Calculated properties

- lone Au atom on a substrate-free pristine hexagonal bilayer SiO2 membrane: HSE06+rVV10 on r²SCAN+rVV10 geometries (remark: not checked against measurements) barrier to pass through the sheet from its deepest site 0.83 eV
- free-standing monolayer 1H-MoS2 with one Nb_Mo substitutional defect and one adsorbed Ta atom: r²SCAN+rVV10 (remark: not checked against measurements; assumes that the spin changes freely; a lower state that displaces an atom of the sheet isn't counted) barrier to pass through the sheet from its deepest site 2.20 eV
- one Ta atom on free-standing monolayer 1T-PtSe2 with one Se vacancy in the upper face: r²SCAN+rVV10 (remark: not checked against measurements; may not be converged; assumes that the spin changes freely; a lower state that displaces an atom of the sheet isn't counted; a site away from the opening is lower) barrier to pass through the sheet from its deepest site 3.74 eV
- lone bismuth adatom on suspended monolayer 1H-MoSe2 with a molybdenum monovacancy: r²SCAN+rVV10 (remark: not checked against measurements; assumes that the spin changes freely; leaving the opening costs more) barrier to pass through the sheet from its deepest site 2.30 eV
- lone calcium adatom on suspended monolayer 1H-TaS2 with a tantalum monovacancy: RPBE on rev-vdW-DF2 geometries (remark: not checked against measurements; leaving the opening costs more) barrier to pass through the sheet from its deepest site 0.88 eV
- one Rh atom on a free-standing GaS monolayer missing one S atom from its upper face: HSE06+rVV10 on r²SCAN+rVV10 geometries (remark: not checked against measurements; leaving the opening costs more) barrier to pass through the sheet from its deepest site 4.20 eV
- one Cu atom on a free-standing GaS monolayer missing one S atom from its upper face: RPBE on r²SCAN+rVV10 geometries (remark: not checked against measurements; leaving the opening costs more) barrier to pass through the sheet from its deepest site 1.57 eV
- single Fe atom on freestanding 1T-TiS2 monolayer with two S vacancies at nearest sites on opposite faces: r²SCAN+rVV10 (remark: not checked against measurements; the empty opening is metastable) barrier to pass through the sheet from its deepest site 1.55 eV
- single Fe atom on freestanding pristine monolayer MoTe2 in the 1H phase: r²SCAN+rVV10 (remark: not checked against measurements; assumes that the spin changes freely) barrier to pass through the sheet from its deepest site 2.69 eV
- Ti on free-standing pristine 1L 1H-MoS2 under +6% biaxial strain (tensile): RPBE on r²SCAN+rVV10 geometries (remark: not checked against measurements; may not be converged; the highest hop lies on one face, not in the crossing) barrier to pass through the sheet from its deepest site 1.50 eV
- one V adatom on free-standing monolayer 1H-MoS2 with a 21.8° pentagon-heptagon tilt boundary containing S-S bonds: rev-vdW-DF2 on r²SCAN+rVV10 geometries (remark: not checked against measurements; leaving the opening costs more) barrier to pass through the sheet from its deepest site 2.26 eV
- one Zr atom on defect-free freestanding single-layer 1T-PtSe2: r²SCAN+rVV10 (remark: not checked against measurements) barrier to pass through the sheet from its deepest site 3.62 eV
- lone yttrium adatom on suspended monolayer 1H-TaS2 with a tantalum monovacancy: r²SCAN+rVV10 on rev-vdW-DF2 geometries (remark: not checked against measurements; leaving the opening costs more; noisy, as this method makes the sheet falsely magnetic) barrier to pass through the sheet from its deepest site 2.01 eV
- one Ti atom on free-standing monolayer 1H-MoTe2 with O in place of one Te of the upper face: RPBE on r²SCAN+rVV10 geometries (remark: not checked against measurements; assumes that the spin changes freely) barrier to pass through the sheet from its deepest site 3.58 eV
- one Al atom on free-standing monolayer h-BN with a 21.8° tilt boundary of pentagons and heptagons, with N-N bonds: rev-vdW-DF2 on r²SCAN+rVV10 geometries (remark: not checked against measurements; the highest hop lies on one face, not in the crossing) barrier to pass through the sheet from its deepest site 2.22 eV
- single Re atom on freestanding pristine monolayer MoTe2 in the 1H phase: RPBE on r²SCAN+rVV10 geometries (remark: not checked against measurements) barrier to pass through the sheet from its deepest site 3.28 eV
- one Nb atom on defect-free freestanding single-layer 1T-TiS2: RPBE on r²SCAN+rVV10 geometries (remark: not checked against measurements; a lower state that displaces an atom of the sheet isn't counted) barrier to pass through the sheet from its deepest site 1.68 eV
- one W atom on free-standing monolayer 1H-MoS2 with Nb in place of one Mo: HSE06+rVV10 on r²SCAN+rVV10 geometries (remark: not checked against measurements; the path crosses beside the opening; assumes that the spin changes freely; a lower state that displaces an atom of the sheet isn't counted) barrier to pass through the sheet from its deepest site 2.50 eV
- single Al atom on freestanding 1T-PtS2 monolayer with two S vacancies at nearest sites on opposite faces: rev-vdW-DF2 on r²SCAN+rVV10 geometries (remark: not checked against measurements; the empty opening is metastable; leaving the opening costs more; a lower state that displaces an atom of the sheet isn't counted) barrier to pass through the sheet from its deepest site 1.30 eV
- one Ru atom on free-standing pristine monolayer GaSe: RPBE on r²SCAN+rVV10 geometries (remark: not checked against measurements) barrier to pass through the sheet from its deepest site 3.43 eV
- one V atom on free-standing pristine monolayer 1H-WSe2: RPBE on r²SCAN+rVV10 geometries (remark: not checked against measurements; the top is a crossing of two electronic states; assumes that the spin changes freely; a lower state that displaces an atom of the sheet isn't counted) barrier to pass through the sheet from its deepest site 1.11 eV
- one Pt adatom on free-standing monolayer 1H-MoS2 with two S vacancies, one per face at the closest possible separation, under 6% biaxial tensile strain: HSE06+rVV10 on r²SCAN+rVV10 geometries (remark: not checked against measurements; this method shows no barrier at that structure) barrier to pass through the sheet from its deepest site -0.03 eV
- lone lithium adatom on suspended monolayer 1H-MoTe2 with a molybdenum monovacancy: r²SCAN+rVV10 (remark: not checked against measurements; assumes that the spin changes freely; leaving the opening costs more) barrier to pass through the sheet from its deepest site 1.21 eV
- lone hafnium adatom on suspended monolayer 1H-MoSe2 with a molybdenum monovacancy: r²SCAN+rVV10 (remark: not checked against measurements; leaving the opening costs more) barrier to pass through the sheet from its deepest site 6.72 eV
- one Mn atom on a free-standing InSe monolayer missing one Se atom from its upper face: RPBE on r²SCAN+rVV10 geometries (remark: not checked against measurements; leaving the opening costs more) barrier to pass through the sheet from its deepest site 1.63 eV
- Mo on free-standing pristine 1L 1H-MoS2 under +6% biaxial strain (tensile): rev-vdW-DF2 on r²SCAN+rVV10 geometries (remark: not checked against measurements; may not be converged; assumes that the spin changes freely) barrier to pass through the sheet from its deepest site 2.11 eV
- single Ir atom on free-standing graphene with a six-atom vacancy (one ring removed) whose 6 edge atoms are substituted by O: r²SCAN+rVV10 (remark: not checked against measurements; assumes that the spin changes freely; a lower state that displaces an atom of the sheet isn't counted) barrier to pass through the sheet from its deepest site 1.90 eV
- single Ru atom on freestanding pristine monolayer TaS2 in the 1H phase: r²SCAN+rVV10 on rev-vdW-DF2 geometries (remark: not checked against measurements; noisy, as this method makes the sheet falsely magnetic) barrier to pass through the sheet from its deepest site 3.15 eV
- one Li atom on free-standing monolayer 1H-MoSe2 with a vacancy of one Mo and all its six Se neighbours: HSE06+rVV10 on r²SCAN+rVV10 geometries (remark: not checked against measurements; the top is a crossing of two electronic states; the empty opening is metastable; assumes that the spin changes freely; leaving the opening costs more) barrier to pass through the sheet from its deepest site 0.05 eV
- Ir/h-BN free-standing monolayer with a pentagon-heptagon grain boundary, tilt angle 21.8°, homoelemental N-N bonds (one Ir atom): HSE06+rVV10 on r²SCAN+rVV10 geometries (remark: not checked against measurements; the highest hop lies on one face, not in the crossing) barrier to pass through the sheet from its deepest site 2.11 eV
- lone ruthenium adatom on suspended monolayer 1H-WSe2 with a tungsten monovacancy: rev-vdW-DF2 on r²SCAN+rVV10 geometries (remark: not checked against measurements; the saddle is unconfirmed; leaving the opening costs more) barrier to pass through the sheet from its deepest site 5.64 eV
- one Ni atom on a free-standing GaS monolayer missing one S atom from its upper face: RPBE on r²SCAN+rVV10 geometries (remark: not checked against measurements) barrier to pass through the sheet from its deepest site 2.77 eV